First-principles data

We ran DFT (r2SCAN) on the (31-41) twin boundary in hcp Os (remark: this method missed its lab check) and found that its excess energy of the grain boundary per unit area is 2.504 J m-2 and its excess volume per unit interface area is 0.35 angstrom.

We ran DFT (PBEsol) on the Σ13 (431)[-111] STGB of CsCl-type IrAl (remark: not checked against measurements) and found that its excess energy of the grain boundary per unit area is 1.323 J m-2.

When the Σ13 (431)[-111] symmetric tilt grain boundary in fluorite CoSi2 is calculated with DFT (PBEsol) (remark: not checked against measurements; may include another fault beside the boundary; a lower structure may exist), the excess energy of the grain boundary per unit area is 1.188 J m-2.

We ran DFT (r2SCAN) on the Σ25 (430)[001] symmetric tilt grain boundary in bcc W (remark: this method missed its lab check) and found that its excess energy of the grain boundary per unit area is 2.173 J m-2 and its excess volume per unit interface area is 0.19 angstrom.